{"formula": "Cd7HgO8", "sg": "#65", "xc": "N12", "calculated band gap [eV]": 0.00}